crystal & symmetry & case & method & work function [eV] \\
\hline
InSn₃Se₄ (110) surface & P4/mmm & 11.8 Å film & HSE03 & 4.05 \\